Simulation summary

Q: What does r2SCAN shifted to the HSE06 gap give for tetragonal AgZn2GaS4 [I-42m, #121]?
A: The refractive index at long wavelengths is 2.36, the electronic permittivity is 5.57, the refractive index at 589 nm is 2.48, the birefringence at long wavelengths is 0.017, the birefringence at 589 nm is 0.017 and the onset of direct absorption at 1 per μm is 2.78 eV.

Task: estimate the HSE06 result for monoclinic CH3KO4S [P21/c, #14].
Answer: calculated band gap 7.69 eV

Task: estimate the r2SCAN result for orthorhombic AgZn3 [Pmm2, #25].
Answer: shear modulus 45.5 GPa, Young's modulus 119 GPa, Poisson ratio 0.30, density 8.50 g/cm³, hydrostatic bulk modulus 101 GPa and universal anisotropy index 0.10

Q: What does r2SCAN give for cubic Cu3Pd4O12 [Im-3, #204]?
A: The electrons per atom (filled shells, Cu 3d) is 9.0, the band centre from the Fermi level (filled shells, Cu 3d) is -3.43 eV, the electrons per atom (filled shells, Pd 4d) is 7.9, the band centre from the Fermi level (filled shells, Pd 4d) is -4.36 eV, the electrons per atom (filled shells, O 2p) is 4.9 and the band centre from the Fermi level (filled shells, O 2p) is -3.91 eV.

Q: What does r2SCAN+rVV10 give for orthorhombic CsRbAg2I4 [I222, #23]?
A: The energy above hull is 65 meV/atom, the cohesive energy is 2.68 eV/atom, the density is 4.68 g/cm³ and the formation energy with spin-orbit coupling is -0.947 eV/atom.

Task: estimate the r2SCAN result for Y2MnB10 [Pbam].
Answer: volume 10.0 Å³/atom

Task: estimate the r2SCAN result for cubic Sc7Sb [Fm-3m, #225].
Answer: unscreened plasma energy of free electrons 2.39 eV, lowest plasmon 13.71 eV, plasmonic quality −ε1/ε2 at 633 nm 0.20, sunlight absorbed by an opaque piece 43 %, daylight through a 10 nm film 31 % and mean interband ε2 from 800 to 2500 nm 37

Task: estimate the r2SCAN + SOC result for ZrOSCl6 [P21/c].
Answer: valence spin splitting 0.00 meV, valence spin splitting coefficient α 0.00 eV Å, conduction spin splitting 0.00 meV and conduction spin splitting coefficient α 0.00 eV Å

Q: What does r2SCAN give for Ti3Pd2Zn [P4mm]?
A: The states at the Fermi level per eV per atom of its element (Ti 3d) is 0.88, the states at the Fermi level per eV per atom of its element (Pd 4d) is 0.22 and the states at the Fermi level per eV per atom of its element (Zn 3d) is 0.011.

Q: What does r2SCAN+rVV10 give for tetragonal CaLa2CBi [P4/mmm, #123]?
A: The states at the Fermi level per eV per atom of its element (Ca 3d) is 0.32, the states at the Fermi level per eV per atom of its element (La 5d) is 0.73, the states at the Fermi level per eV per atom of its element (La 4f) is 0.092, the states at the Fermi level per eV per atom of its element (C 2p) is 0.19, the states at the Fermi level per eV per atom of its element (Bi 6s) is 0.013 and the states at the Fermi level per eV per atom of its element (Bi 6p) is 0.052.

Task: estimate the r2SCAN result for monoclinic Ba2CdRuO6 [C2/m, #12].
Answer: nearest neighbours (Ru–O) 1.91 Å, nearest neighbours (Cd–O) 2.24 Å and nearest neighbours (Ba–O) 2.79 Å

Task: estimate the r2SCAN+rVV10 result for tetragonal K2NaIrCl6 [I4/m, #87].
Answer: energy above hull 17 meV/atom, cohesive energy 3.50 eV/atom, density 3.44 g/cm³ and formation energy with spin-orbit coupling -1.666 eV/atom